DFT results

[r²SCAN] Al2CoRu2Nb in Pmma, no. 51: formation energy = -0.55 eV per atom